DFT-HSE06 run on Mg₄S₂Se₂TeZn (space group Cm, #8) (remark: doubtful: it includes the strain energy of another functional's geometry) finished: E_mix (ref. Mg₄ZnS₂Se₃ and Mg₄ZnS₂Te₃, both Imm2) = 13.32 meV atom⁻¹